PBEsol predicts that TiTaSr2O6 (No. 225) has a density of states at the Fermi level of 0.207 states/eV per atom.
PBE gives NbTiO4 (No. 65) a density of states at the Fermi level of 0.639 states/eV per atom.
PBEsol gives NiCoGeSi (No. 4) ((100) biaxial strain, ε = -1%) a density of states at the Fermi level of 0.455 states/eV per atom, an energy relative to the unstrained cell of 2.096 meV/atom and a mean in-plane stress, positive in tension of -2.878 GPa.
optB86b-vdW predicts that MoVSe3S (No. 156) (lattice fixed to that of WMoSe3S) has a density of states at the Fermi level of 0.245 states/eV per atom, a spin polarisation near the Fermi level of -22.29 % and a largest spin moment on one atom of 0.812 μB.